crystal & symmetry & theory & result \\
\hline
MgAu$_{4}$Zn$_{2}$Sn intermetallic & #166 & r2SCAN & imaginary part of the dielectric constant due to interband transitions at 3 eV 5.4; imaginary part of the dielectric constant due to interband transitions at 5 eV 4.0 \\
Fe2MnSi & P4/mmm & r2SCAN & imaginary part of the dielectric constant due to interband transitions at 0.5 eV 31; imaginary part of the dielectric constant due to interband transitions at 0.75 eV 43; imaginary part of the dielectric constant due to interband transitions at 1 eV 56; imaginary part of the dielectric constant due to interband transitions at 1.25 eV 51; imaginary part of the dielectric constant due to interband transitions at 1.5 eV 39; imaginary part of the dielectric constant due to interband transitions at 2 eV 26 \\
cobalt aluminum selenide Co$_{4}$AlSe$_{8}$ & #216 & r2SCAN & imaginary part of the dielectric constant due to interband transitions at 3 eV 8.2; imaginary part of the dielectric constant due to interband transitions at 5 eV 7.0 \\
β-LiAl & #227 & r2SCAN & imaginary part of the dielectric constant due to interband transitions at 3 eV 29; imaginary part of the dielectric constant due to interband transitions at 5 eV 2.5 \\
MgCuAgAu intermetallic & #129 & r2SCAN & imaginary part of the dielectric constant due to interband transitions at 0.5 eV 97; imaginary part of the dielectric constant due to interband transitions at 0.75 eV 34; imaginary part of the dielectric constant due to interband transitions at 1 eV 21; imaginary part of the dielectric constant due to interband transitions at 1.25 eV 15; imaginary part of the dielectric constant due to interband transitions at 1.5 eV 8.6; imaginary part of the dielectric constant due to interband transitions at 2 eV 3.6 \\
scandium zirconium tin carbide ScZrSnC & #186 & r2SCAN & imaginary part of the dielectric constant due to interband transitions at 0.5 eV 38; imaginary part of the dielectric constant due to interband transitions at 0.75 eV 45; imaginary part of the dielectric constant due to interband transitions at 1 eV 30; imaginary part of the dielectric constant due to interband transitions at 1.25 eV 21; imaginary part of the dielectric constant due to interband transitions at 1.5 eV 19; imaginary part of the dielectric constant due to interband transitions at 2 eV 20 \\
La$_{2}$AlSn$_{8}$ intermetallic & #123 & r2SCAN & imaginary part of the dielectric constant due to interband transitions at 3 eV 12; imaginary part of the dielectric constant due to interband transitions at 5 eV 5.5 \\
Pd$_{6}$Ag$_{2}$Au intermetallic & #69 & r2SCAN & imaginary part of the dielectric constant due to interband transitions at 3 eV 9.9; imaginary part of the dielectric constant due to interband transitions at 5 eV 4.9 \\
Sr$_{4}$CuAg$_{3}$ intermetallic & #25 & r2SCAN & imaginary part of the dielectric constant due to interband transitions at 0.5 eV 24; imaginary part of the dielectric constant due to interband transitions at 0.75 eV 46; imaginary part of the dielectric constant due to interband transitions at 1 eV 24; imaginary part of the dielectric constant due to interband transitions at 1.25 eV 17; imaginary part of the dielectric constant due to interband transitions at 1.5 eV 12; imaginary part of the dielectric constant due to interband transitions at 2 eV 9.7 \\
Y2TaNbGe2 & P-4m2 & r2SCAN & imaginary part of the dielectric constant due to interband transitions at 0.5 eV 27; imaginary part of the dielectric constant due to interband transitions at 0.75 eV 17; imaginary part of the dielectric constant due to interband transitions at 1 eV 15; imaginary part of the dielectric constant due to interband transitions at 1.25 eV 16; imaginary part of the dielectric constant due to interband transitions at 1.5 eV 18; imaginary part of the dielectric constant due to interband transitions at 2 eV 18 \\
BaPd2Al3 & Cmcm & r2SCAN & imaginary part of the dielectric constant due to interband transitions at 0.5 eV 64; imaginary part of the dielectric constant due to interband transitions at 0.75 eV 48; imaginary part of the dielectric constant due to interband transitions at 1 eV 35; imaginary part of the dielectric constant due to interband transitions at 1.25 eV 24; imaginary part of the dielectric constant due to interband transitions at 1.5 eV 21; imaginary part of the dielectric constant due to interband transitions at 2 eV 15 \\
zirconium gallium antimonide Zr$_{5}$GaSb$_{3}$ & #193 & r2SCAN & imaginary part of the dielectric constant due to interband transitions at 3 eV 14; imaginary part of the dielectric constant due to interband transitions at 5 eV 12 \\
LaNi$_{2}$Al$_{3}$ intermetallic & #63 & r2SCAN & imaginary part of the dielectric constant due to interband transitions at 0.5 eV 57; imaginary part of the dielectric constant due to interband transitions at 0.75 eV 45; imaginary part of the dielectric constant due to interband transitions at 1 eV 29; imaginary part of the dielectric constant due to interband transitions at 1.25 eV 26; imaginary part of the dielectric constant due to interband transitions at 1.5 eV 20; imaginary part of the dielectric constant due to interband transitions at 2 eV 18 \\
B4 Ru4 U1 & I4$_1$/acd, #142 & r2SCAN & imaginary part of the dielectric constant due to interband transitions at 3 eV 20; imaginary part of the dielectric constant due to interband transitions at 5 eV 9.5 \\
palladium hafnium antimonide Pd$_{2}$HfSb & #123 & r2SCAN & imaginary part of the dielectric constant due to interband transitions at 0.5 eV 14; imaginary part of the dielectric constant due to interband transitions at 0.75 eV 14; imaginary part of the dielectric constant due to interband transitions at 1 eV 18; imaginary part of the dielectric constant due to interband transitions at 1.25 eV 19; imaginary part of the dielectric constant due to interband transitions at 1.5 eV 20; imaginary part of the dielectric constant due to interband transitions at 2 eV 28 \\
BaZnGa intermetallic & #187 & r2SCAN & imaginary part of the dielectric constant due to interband transitions at 3 eV 6.9; imaginary part of the dielectric constant due to interband transitions at 5 eV 5.8 \\
barium strontium gallium silicide BaSr$_{2}$Ga$_{2}$Si$_{2}$ & #71 & r2SCAN & imaginary part of the dielectric constant due to interband transitions at 0.5 eV 7.5; imaginary part of the dielectric constant due to interband transitions at 0.75 eV 5.8; imaginary part of the dielectric constant due to interband transitions at 1 eV 7.4; imaginary part of the dielectric constant due to interband transitions at 1.25 eV 8.7; imaginary part of the dielectric constant due to interband transitions at 1.5 eV 10; imaginary part of the dielectric constant due to interband transitions at 2 eV 13 \\
YCo3Si7 & R-3c & r2SCAN & imaginary part of the dielectric constant due to interband transitions at 3 eV 20; imaginary part of the dielectric constant due to interband transitions at 5 eV 17 \\
Sr2Ni3 & Cmce & r2SCAN & imaginary part of the dielectric constant due to interband transitions at 0.5 eV 38; imaginary part of the dielectric constant due to interband transitions at 0.75 eV 42; imaginary part of the dielectric constant due to interband transitions at 1 eV 23; imaginary part of the dielectric constant due to interband transitions at 1.25 eV 19; imaginary part of the dielectric constant due to interband transitions at 1.5 eV 20; imaginary part of the dielectric constant due to interband transitions at 2 eV 18 \\
Ba2Ag4Ga3Ge & P-4m2 & r2SCAN & imaginary part of the dielectric constant due to interband transitions at 3 eV 5.3; imaginary part of the dielectric constant due to interband transitions at 5 eV 5.4 \\
W$_{5}$Mo$_{4}$ intermetallic & #12 & r2SCAN & imaginary part of the dielectric constant due to interband transitions at 0.5 eV 26; imaginary part of the dielectric constant due to interband transitions at 0.75 eV 25; imaginary part of the dielectric constant due to interband transitions at 1 eV 22; imaginary part of the dielectric constant due to interband transitions at 1.25 eV 18; imaginary part of the dielectric constant due to interband transitions at 1.5 eV 20; imaginary part of the dielectric constant due to interband transitions at 2 eV 29 \\
Sc3Mg2Zr2 & Cmmm & r2SCAN & imaginary part of the dielectric constant due to interband transitions at 0.5 eV 69; imaginary part of the dielectric constant due to interband transitions at 0.75 eV 46; imaginary part of the dielectric constant due to interband transitions at 1 eV 37; imaginary part of the dielectric constant due to interband transitions at 1.25 eV 29; imaginary part of the dielectric constant due to interband transitions at 1.5 eV 27; imaginary part of the dielectric constant due to interband transitions at 2 eV 20 \\
YNiBi2 & P4/nmm & r2SCAN & imaginary part of the dielectric constant due to interband transitions at 0.5 eV 106; imaginary part of the dielectric constant due to interband transitions at 0.75 eV 47; imaginary part of the dielectric constant due to interband transitions at 1 eV 26; imaginary part of the dielectric constant due to interband transitions at 1.25 eV 15; imaginary part of the dielectric constant due to interband transitions at 1.5 eV 12; imaginary part of the dielectric constant due to interband transitions at 2 eV 14 \\
Zr$_{4}$Al$_{3}$ intermetallic & #191 & r2SCAN & imaginary part of the dielectric constant due to interband transitions at 3 eV 12; imaginary part of the dielectric constant due to interband transitions at 5 eV 12 \\